Computed values

At the r2SCAN+rVV10 level, the reaction SiH3CH3(g) → SiH2CH3* + H* (dissociative adsorption) at the two atoms of one dimer (bare Si and bare Si) on otherwise bromine-covered silicon (001)-(2×1) surface (2.36 nm² supercell) shows a length of the new Si-Si bond in the product of 2.37 Å and a length of the new H-Si bond in the product of 1.49 Å.